Formula  Space group  System  Theory  Remark  Result
rearranged form of amorphous Si3N4 with NH2 and NH  -  one impact of a neutral 5 eV H atom, incident along the normal, on a line that passes 1.12 Å from N 4.2 Å below the top and 0.41 Å from Si 5.2 Å below the top, slab at 0 K, at the moment of the greatest force on the projectile  r²SCAN+rVV10 on r²SCAN geometries  not checked against measurements; one trajectory, not a mean; a learned potential made the glass  E_pot relative to the resting slab plus the isolated projectile 3.68 eV
gas-phase reaction Te(NHMe)2 → TeH(NHMe) + HN=CH2  -  -  ωB97M-V//PBE0-D3(BJ)  not checked against measurements  one-step activation enthalpy at 298 K 211.7 kJ/mol; Gibbs free energy of activation at 298 K and 1 bar (one step) 212 kJ/mol; Gibbs free energy of activation at 500 K and 1 bar (one step) 212 kJ/mol; Gibbs free energy of activation at 700 K and 1 bar (one step) 212 kJ/mol
amorphous InGaZnO4  -  In atom (with a share of the trapped electrons; neighbours O at 2.09, 2.12 and 2.19 Å; nearest metal Zn at 2.65 Å; 1.49 Å from the defect) at an O vacancy (charge 0; the missing O was bonded to 1 In and 3 Zn; nearest metals In at 1.5 Å, Zn at 2.0 Å, Zn at 2.1 Å, Zn at 2.2 Å and Ga at 3.9 Å)  HSE06 on r²SCAN geometries  such values missed their lab check, which had only other elements; a learned potential made the glass  ¹¹⁵In NQCC (C_Q) -247 MHz; quadrupole asymmetry parameter η 0.69
BC* → B* + C* on NiSi2(111) (Si-terminated)  -  -  harmonic transition-state theory on rev-vdW-DF2  this method missed its lab check on barriers  log10(k_f/s⁻¹) at 200 °C -9.8; log10(k_f/s⁻¹) at 300 °C -5.8; log10(k_f/s⁻¹) at 400 °C -3.0
ScRu3C  Pm-3m  -  r²SCAN + spin-orbit coupling + Boltzmann transport  the same calculation in r2SCAN missed its lab check  intrinsic (phonon-limited) resistivity ρ at 295 K 13.5 μΩ·cm; intrinsic (phonon-limited) resistivity ρ at 373 K 18.0 μΩ·cm; intrinsic (phonon-limited) resistivity ρ at 673 K 36.0 μΩ·cm
aqueous cleavage of the Si-Si bond of Si(SiH3)(PH2)(OH)-SiH3 (a cluster model of silicon with phosphorus) by water  -  associative mechanism, in pure water, 3 extra water molecules treated explicitly  r²SCAN-D4/SMD//B3LYP-D4  this method missed its lab check; in ωB97M-V/SMD it lies below a neighboring minimum, so is no barrier from that side  free energy of activation from the separated reactants to the first transition state at 25 °C (Si–O bond formation with 2 hydrogen transfers) 81.6 kJ/mol
diamond cubic Si  Fd-3m  In on Si's site next to a vacancy of Si, charge -2, spin 1/2, about C2h symmetry, nucleus: In with 6 Si at 2.81 to 2.83 Å, part of the defect, 2.83 Å from the atom with the most spin  DD-PBE0 on HSE06 geometries  -  spin density integrated over the atom's Voronoi cell 0.004 electrons
an N dangling bond (backed by three Ga) near the interface of HfO2 on GaN(0001)  -  1.3 Å into the GaN from interface 2, the N face, (000-1), of GaN against HfO2  HSE06  one site in one model; the defect moves or rebonds away from this site; this method failed its lab check on Si and SiC; includes rebonding  mass-weighted atomic displacement on charge capture or emission, ΔQ (+1/-1) 12.2 amu^½ Å
amorphous Ta2O5 film surface with an areal OH density of 4.7/nm²  -  tetrakis(dimethylamido)hafnium adsorbed on a full inhibitor layer of bis(dimethylamino)dimethylsilane (bound by SiMe2(NMe2)2 + H* → SiC4H12N* + C2H7N; 3.1 per nm²), less one molecule per cell,, 1.27 nm² supercell, gas pressure 10 Pa  transition-state theory on optB88-vdW//r²SCAN+rVV10  not checked against measurements; one patch of a glass that a learned potential made; the slab has a lower form; with estimated vibrations  log10 of the equilibrium fractional coverage of the molecular (non-dissociated) precursor state at 250 °C, ignoring its reactions -5.4
HNCO adsorbed on α-cristobalite SiO2(101) with 4.9 single silanols per nm²  -  coverage 0.61 per nm², intact  r²SCAN+rVV10  this method missed its lab check; at best metastable, as a reacted form is lower in r2SCAN+rVV10  adsorption energy, negative when adsorption is favourable -0.56 eV
the gas-phase dissociation LaMe2⁻ → LaMe⁻ + CH3  -  -  ωB97M-V//ωB97X-D3(BJ)  not checked against measurements  fragmentation energy at 0 K 2.78 eV
Zn/Ge co-substituted wurtzite GaN with cation-site fractions of 16.7% Zn and 16.7% Ge  -  stress-free, Ga32Zn8Ge8N48 SQS supercell, one configuration, monodomain  PBEsol  not checked against measurements  piezoelectric coefficient e33 0.68 C/m²; piezoelectric coefficient e31 -0.41 C/m²; piezoelectric coefficient e15 -0.28 C/m²; e31,f -0.58 C/m²
SiO2/Si(001) (model 2)  -  Si dangling bond (backed by three Si, a centre of the Pb family) near the interface, 1.1 Å into the Si from interface 1, total charge 0, reaction: Si• + H2 → Si-H + H  r²SCAN + transition-state theory with a kT/h prefactor  one path at one site in one model; the released atom ends up bonded, not free; the same calculation in HSE06 missed its lab check  log₁₀ of the forward reaction rate (s⁻¹) including zero-point energy at 125 °C 3.7; log₁₀ of the forward reaction rate (s⁻¹) including zero-point energy at 400 °C 7.7
ZnCl2 bulk  Pna21  etch reaction ZnCl2(s) + 2 THF(g) → ZnCl2(THF)2(g)  r²SCAN+rVV10  -  energy change of the overall reaction per etched atom -0.11 eV
aluminium antimonide (AlSb)  -  P interstitial defect  DD-RSH-CAM  -  P–Al nearest-neighbour bond length for charge +1 2.24 angstrom; P–Al nearest-neighbour bond length for charge -1 2.27 angstrom
N on O's site with added H near the interface of amorphous Al2O3 on amorphous InGaZnO4  -  2.5 Å into the amorphous InGaZnO4 from interface 1  HISS  one site in one model; includes a wider rearrangement of the stack; its depth differs with its charge; the passivant doesn't stay bonded at the defect; not checked against measurements  passivation reaction energy referenced to H2 molecules, with the Fermi level at mid-gap of amorphous InGaZnO4 (negative = exothermic) -2.12 eV
gaseous SbHCl2⁺  -  doublet, rearranged, cation of: dichlorohydridoantimony  ωB97X-D3(BJ)  -  internuclear separation R(Sb–H) 3.122 angstrom; smallest Sb–Cl separation 2.259 angstrom
MoCoB  Pnma  geometry optimized at the r²SCAN level, axis convention b < a < c  r2SCAN  -  ballistic conductance per unit area across the (111) plane 0.238 ×10¹⁵ S/m²
Mg/Hf co-substituted wurtzite GaN with cation-site fractions of 16.7% Mg and 16.7% Hf  -  σ = 0, Ga32Mg8Hf8N48 SQS (one configuration), lowest path found for P reversal of 48 f.u., no constraint on the path  r²SCAN+rVV10  not checked against measurements  barrier height for polarization switching 88.6 meV per formula unit
H2 on Si/Ti-terminated Ti5Si3(0001)  -  -  rev-vdW-DF2  the program warned about an electronic state  change in zero-point energy upon adsorption 0.11 eV; net Bader charge of the adsorbate -0.08 e; ΔΦ upon adsorption (1 adsorbate per 1.44 nm²) -0.10 eV; maximum harmonic vibrational wavenumber of the adsorbate 3541 cm-1
coincidence interface of C54 TiSi2(001) with Ti-terminated TiN(111)  -  7 surface cells matched to 19, twisted by 4.2°, TiN under -3.1% and -3.6% strain, shortest axis taken as a and longest as c  r2SCAN  this method missed its lab check; an idealized interface; the partner is strained, as a thick film wouldn't be; the interface was relaxed in a higher electronic state  W_adh 3.96 J/m²
the aqueous cleavage of the Si-Ge bond of SiH2(OH)-Ge(GeH3)3 (a cluster model of SiGe) by F⁻  -  3 further explicit waters, etchant at 1 mol/L, associative path  ωB97M-V/SMD//B3LYP-D4  this method missed its lab check  Gibbs energy ΔG of the post-reactive complex relative to the reactants at infinite separation (25 °C) -36.4 kJ/mol
the gas-phase reaction TiEtCl3 → TiEtCl2 + Cl  -  -  CCSD(T)//PBE0-D3(BJ)  -  BDE_298 413.8 kJ/mol
the gas-phase ion-pair formation e⁻ + SiCl2(AsH3) → SiCl2⁻ + AsH3⁺ + e⁻  -  -  r²SCAN-D4//ωB97X-D3(BJ)  not checked against measurements  thermodynamic threshold energy at 0 K 8.63 eV